Calculated properties

Within HSE06 (partly with r²SCAN force constants) + T-matrix and Boltzmann transport, Se on O's site in alpha-Al2O3 [R-3c] (neutral, 1e20 defects/cm³, averaged over directions) (remark: the same calculation in r2SCAN missed its lab check) is found to have a κ_lat at 300 K with boundary scattering (L = 20 nm) of 10.1 W m⁻¹ K⁻¹, a κ_lat at 300 K with boundary scattering (L = 100 nm) of 15.3 W m⁻¹ K⁻¹ and a κ_lat at 300 K with boundary scattering (L = 1000 nm) of 22.0 W m⁻¹ K⁻¹.
the aqueous conversion of [Cd(C6H4O2)(H2O)3] (distorted square pyramidal, singlet, ligand bound by 2 phenolic O) to [Cd(C6H5O2)(OH)(H2O)] (seesaw, singlet, ligand bound by 1 phenolic O and 1 phenolic OH, protonated at coordinated phenolic O) (balanced by liquid water; ligand, in any protonation state: catecholate) was studied in r²SCAN-D4/SMD//B3LYP-D4 with no outer waters (remark: not checked against measurements), where its ΔG⦵ at 25 °C equals 20.8 kJ/mol.
Within optB88-vdW//rev-vdW-DF2, the reaction RuCp2* → Ru(cyclo[CCHCHCHCH])(Cp)* + H* on Ru(0001) precovered with 7.5 NH per nm² (supercell area of 1.59 nm²) (remark: the same calculation in rev-vdW-DF2 missed its lab check on clean surfaces' barriers; it binds differently on the clean surface) is found to have a ΔE_a,app (covered − clean), with gas-phase reference states of 0.46 eV.
interstitial H near the a-HfO2/a-InGa3Zn2O8 interface (distance to interface 2 = 3.8 Å, in a-HfO2, CN(O) = 1 at q = +1, CN(Hf) = 3 at q = -1, E_F - E_VBM(a-InGa3Zn2O8) = 0, μ referenced to H2 molecules) was studied in HISS (remark: one site in one model; not checked against measurements), where its defect formation energy in charge state +1 equals -3.84 eV and its defect formation energy in charge state 0 equals 2.39 eV.
the Y-Au-Pb compound YAuPb [F-43m] (structure optimized with r2SCAN) was studied in GGA-PBEsol (remark: its Fermi surface is small, so slight doping could change this greatly; it has a gap, or nearly one, in some functional, so may be no metal), where its ballistic-limit conductance per cross-sectional area, current crossing the (001) plane equals 0.0201 ×10¹⁵ S/m², its ballistic-limit conductance per cross-sectional area, current crossing the (110) plane equals 0.0212 ×10¹⁵ S/m² and its ballistic-limit conductance per cross-sectional area, current crossing the (111) plane equals 0.0213 ×10¹⁵ S/m².
interstitial molecular O2 in amorphous In-Ga-Zn-O with In:Ga:Zn of 2:1:3 (at a site beside a void where it rests at charge 0 as a triplet O2 molecule, with O bonded to Zn at 2.29 Å, and O bonded to In at 2.55 Å) was studied in HSE06 (relaxed in HSE06) (remark: a learned potential made the glass; not checked against measurements, and a related check on crystals missed; one site in one model; includes a lasting rearrangement of the glass), where its effective correlation energy U_eff equals 0.03 eV.
hexagonal wurtzite AlN containing boron on 25% of cation sites, arranged as whole columns along [0001] (relaxed lattice, Al36B12N48 simulation cell) was studied in r²SCAN+rVV10 (remark: this method missed its lab check), where its kt2 (electromechanical coupling) equals 4.1 %.
Within vdW-DF2, SiH2Cl2 on clean TiN(100) (coverage 0.86 per nm², reacted: split into SiH2Cl (on Ti) and Cl (on Ti), 1 Si-Cl bond opened) (remark: the same calculation in r2SCAN+rVV10 missed its lab check; other products may be lower) is found to have an adsorption energy with surface reaction, referenced to the gas-phase molecule (exothermic negative) of -1.71 eV.
An O atom (bonded to 2 In and 2 Ga; 3.56 Å from the defect) at an O vacancy (charge +2; the missing O was bonded to 1 In, 1 Ga and 1 Zn; nearest metals In at 2.1 Å, Zn at 2.2 Å, Ga at 2.4 Å, Zn at 2.9 Å and Zn at 3.0 Å) in a-InGaZnO4 was studied in HSE06 on r²SCAN geometries (remark: such values missed their lab check; a learned potential made the glass), where its oxygen-17 quadrupolar coupling C_Q equals -3.49 MHz.
The reaction N-H* + MoCl5 → N-MoCl4* + HCl at a full inhibitor layer of 1,2,4-triazole (bound by triazole + NH2* → C2H2N3* + NH3; 3.4 per nm²), less one molecule per cell, on amorphous Si3N4 with 4.3 NH2 and 4.3 NH per nm² (1.16 nm² cell, gas at 10 Pa) was studied in transition-state theory on optB88-vdW//r²SCAN+rVV10 (remark: not checked against measurements; an unconfirmed saddle; its edge-sharing tetrahedra may be unusually reactive; one patch of a glass that a learned potential made; the slab has a lower form; with estimated vibrations), where its E_a(from adsorbed state, 400 °C) in the Arrhenius rate law equals 1.48 eV, its log10(k/s⁻¹) from the adsorbed state at 400 °C equals 2.2, its log10 of the reverse rate constant in s⁻¹ at 400 °C equals 10.9 and its log10 of the probability of reaction per gas-surface collision at 400 °C equals -3.8.
Within PBE0-D3(BJ)//ωB97X-D3(BJ), the gas-phase ion-pair formation e⁻ + c-C4H2F6 → C4H2F5⁺ (SMILES F[C]1CC(F)(F)C1(F)F) + F⁻ + e⁻ (parent molecule: 1,1,2,2,3,3-hexafluorocyclobutane) (remark: not checked against measurements) is found to have a thermochemical onset at 0 K of 10.60 eV.
An O atom (bonded to 3 Ga; 1.78 Å from the defect) at interstitial H (charge +1; as a hydroxyl; nearest metals Ga at 2.3 Å, Ga at 2.4 Å, Ga at 2.5 Å, Ga at 2.8 Å and Ga at 3.4 Å) in a-InGaO (In:Ga = 1:5) was studied in HSE06 on r²SCAN geometries (remark: such values missed their lab check; a learned potential made the glass; includes a lasting rearrangement of the glass), where its oxygen-17 quadrupolar coupling C_Q equals 4.45 MHz.
Within transition-state theory on r²SCAN+rVV10, the reaction Si-CH3 + HF → Si-F + CH4 of one molecule with one Si-CH3 bond in amorphous porous organosilicate (SiCOH) with a 2:3 molar ratio of methyl groups to silicon (Si27C18O45H54 structural model) (at one 1.84 Å bond picked for a low transition state, with the attacked Si bonded to O at 1.62, O at 1.62, O at 1.63 and C at 1.84 Å, and the leaving C to H at 1.09, H at 1.09, H at 1.10 and Si at 1.84 Å at angles of 110°, 111° and 111° to the bond) (remark: not checked against measurements; the glass is a bond-switching model; no tunnelling or back reaction) is found to have a decadic logarithm of the kinetic prefactor in s⁻¹ with the zero-point vibrational term at 900 °C of 12.4.
Within r²SCAN, a Zn atom (bonded to 4 O; 3.19 Å from the defect) at interstitial H (charge -1; as H on metal; nearest metals Zn at 1.6 Å, Zn at 1.7 Å, Zn at 2.7 Å, Zn at 2.7 Å and Zn at 2.8 Å) in a-InZnO (In:Zn = 1:5) (remark: not checked against measurements; a learned potential made the glass; usually not the lowest form at this charge; without the cell's charged background, about 0.2 eV higher per unit of positive charge; with the core hole its sign may differ) is found to have an initial-state zinc 1s core-electron binding energy minus its mean value in the film without defects of 0.27 eV and a Zn 1s binding energy shift without final-state effects, relative to the same atom in the absence of the defect of -0.15 eV.
Within r²SCAN+rVV10, Mg impurity replacing Hf at the 180° DW on (010) in the polar o-phase (Pca2_1) of HfO2 (Pbca-like wall, tetragonal mode reversed, polar layers in registry, charge state -2, defect at (0, 0, 0) in the nonpolar parent cell, one defect per 53 Å² of wall) (remark: not checked against measurements; uncorrected for its images' field, which can attract the wall) is found to have an energy of attraction between the defect and the domain wall (negative if they repel) of 0.039 eV and an abs(ΔE) between the two domains of 0.000 eV.
SiMe3Cl adsorbed on bare α-quartz SiO2(0001), closed by siloxane bridges (coverage 0.70 per nm², intact) was studied in r²SCAN+rVV10, where its q_ads (Bader, net) equals 0.01 e and its E_vac(after adsorption) − E_vac(before adsorption) equals -0.18 eV.
the gas-phase reaction Zr(N(CH3)2)3Cp → Zr(N(CH3)2)3 + Cp was studied in a collision-limit estimate on ωB97M-V//PBE0-D3(BJ) with Lindemann falloff (remark: not checked against measurements), where its log10 of an upper bound on the rate constant in s⁻¹ at 300 °C, in 100 Pa of N2 equals -17.2.
the reaction Al(acac)Cl2* → AlCl2* + acac* on Al-terminated θ-CuAl2(001) (acac: acetylacetonate) was studied in r²SCAN+rVV10//rev-vdW-DF2 (remark: this method puts whole depositions too far uphill; an adsorbate has partly split; the surface itself rearranges), where its reaction energy at infinite separation of the adsorbed species equals 0.34 eV.
Within r²SCAN, an O atom (bonded to 3 In at 2.04 to 2.15 Å) in a-In2O3 (pristine, quenched model 2) (remark: such values missed their lab check; a learned potential made the glass) is found to have an oxygen-17 quadrupolar coupling C_Q of 5.14 MHz and a η (EFG) of 0.31.
Within binary-encounter-Bethe (BEB) theory on Hartree-Fock orbitals with an ωB97M-V threshold, gaseous AuMe(N2) (name: (dinitrogen)(methyl)gold) (remark: not checked against measurements; Hartree-Fock's electronic state may differ from DFT's) is found to have an electron-impact TICS at 70 eV of 11.4 Å², an electron-impact TICS at 100 eV of 11.4 Å², an electron-impact TICS at 200 eV of 9.38 Å², an electron-impact TICS at 500 eV of 5.71 Å² and an electron-impact TICS at 1000 eV of 3.51 Å².
an adlayer of Cp on Ni/Si-terminated NiSi(010) (axes b < a < c) (supercell area of 1.73 nm²) was studied in rev-vdW-DF2 (remark: not checked against measurements; a forced packing, past saturation), where its E_form per adsorbate (mean, 5.2 nm⁻², reference states CH4(g), H2(g)) equals 5.81 eV.
SiBr3Cl* → SiBr3* + Cl* on the Si-terminated C54-TiSi2(111) surface was studied in optB88-vdW//rev-vdW-DF2 (remark: the same calculation in rev-vdW-DF2 missed its lab check), where its activation barrier relative to the adsorbed reactant equals 0.59 eV and its transition-state energy relative to the gas-phase reactant equals 0.00 eV.
gaseous SnCl(NH2)⁻ (doublet, anion of: amidochlorotin) was studied in ωB97X-D3(BJ), where its interatomic distance d(Sn-Cl) equals 2.547 Å, its interatomic distance d(Sn-N) equals 2.113 Å and its ∠Cl–Sn–N equals 96 deg.
The reaction PH3(g) + H* → PH2* + H2(g) (exchange with a surface group; the two bonds swap partners) at a surface Ge atom next to Ge on hydrogen-terminated Si(001)-2×1 surface (2.36 nm² supercell) was studied in rev-vdW-DF2//r²SCAN+rVV10 (remark: not checked against measurements), where its E_ads of the unreacted molecule (negative = bound) equals -0.20 eV, its reaction energy after desorption of the gaseous product, relative to the separated reactants equals -0.36 eV, its energy of the adsorbed products relative to the separated reactants, before desorption equals -0.40 eV and its product desorption energy equals 0.05 eV.
The metal atom (of those within 4 Å) whose 1s level changes most at an O vacancy (charge +2) in amorphous oxide with a metal composition of In:Ga:Zn = 2:1:1 was studied in r²SCAN ΔSCF (remark: not checked against measurements; a learned potential made the glass; some sites include a lasting rearrangement of the glass), where its 1-sigma scatter of the Ga 2p core-electron binding energy shift (ΔCEBE) across 4 sites where the atom concerned is gallium equals 0.50 eV and its 1-sigma scatter of the In 3d core-electron binding energy shift (ΔCEBE) across 13 sites where the atom concerned is indium equals 0.41 eV.
Within PBE0-D3(BJ)//ωB97X-D3(BJ), the gas-phase dissociative electron attachment e⁻ + HfCl4(py) → HfCl3(py)⁻ (rearranged) + Cl (py: pyridine) (remark: not checked against measurements) is found to have a thermochemical onset at 0 K of 2.58 eV.
Within RPBE on r²SCAN geometries, vacancy-mediated Cu diffusion in TaC (tantalum carbide) [Fm-3m] (C-substitutional, in a pair with V_C, rich limits at Δμ_i = 0 or zero vacancy formation energy, whichever is reached first, without other compounds) (remark: the same calculation in r2SCAN missed its lab check; diffusion in real samples may be far faster) is found to have an activation energy of diffusion with equilibrium vacancies, Ta-rich of 2.57 eV and an activation energy of diffusion with equilibrium vacancies, C-rich of 2.99 eV.
Within HSE, interstitial F in C [Fd-3m] (charge +1) (remark: from a small supercell, whose images affect the defect strongly; rough, as an atom is too loosely held to be harmonic) is found to have a harmonic fluorine–carbon stretch constant for the 2 closest carbon atoms of 32.8 eV/Å² and a k_stretch(F–C) for the 3rd–4th nearest C of 16.8 eV/Å².
Within PBE0-D3(BJ)//ωB97X-D3(BJ), the gas-phase dissociative ionization e⁻ + InMeCl → InCl + CH3⁺ + 2 e⁻ (remark: not checked against measurements) is found to have a thermochemical onset at 0 K of 10.61 eV.
Within r²SCAN-D4//ωB97X-D3(BJ), the unimolecular decomposition of NbOF(g) to NbF(g) and O(g) (remark: not checked against measurements) is found to have a bond dissociation energy D_0 of 7.54 eV.
Within r²SCAN+rVV10, the reaction O-H* + HfCl4 → O-HfCl3* + HCl at a full inhibitor layer of bis(dimethylamino)dimethylsilane (bound by SiMe2(NMe2)2 + 2 H* → SiC4H13N* + C2H7N; 2.0 per nm²), less one molecule per cell, on amorphous WO3 with an OH density of 4.1 nm⁻², as a model of native W oxide (surface cell area 1.46 nm²) (remark: an unconfirmed saddle; one patch of a glass that a learned potential made) is found to have a transition-state Bader charge of the reacting H atom of 0.55 e, a transition-state Bader charge of the reacting Hf atom of 2.58 e and a transition-state Bader charge of the reacting Cl atom of -0.61 e.
the gas-phase reaction SnH3(NMe2) → SnH4 + MeN=CH2 was studied in r²SCAN-D4//PBE0-D3(BJ) (remark: not checked against measurements), where its one-step activation enthalpy at 298 K equals 243.7 kJ/mol.